First-principles data

We ran r2SCAN molecular dynamics on one impact of a neutral 75 eV Ar atom on initially bare Si(100), with buckled dimers (p(2×2)), after adding 13.5 F per nm² (incident along the normal, aimed at a point 0.1 Å from the middle of the widest gap between the top atoms, on a line that passes 1.44 Å from F 0.5 Å below the top and 0.89 Å from Si 3.5 Å below the top, slab at 0 K) (remark: not checked against measurements; the slab is thin for this impact; one trajectory, not a mean) and found that its kinetic energy of the SiF2 ejected from the front is 0.61 eV, its exit angle of the SiF2 ejected from the front (from the normal) is 23 degrees and its rotational and vibrational kinetic energy of the SiF2 ejected from the front (as it comes clear) is 0.25 eV.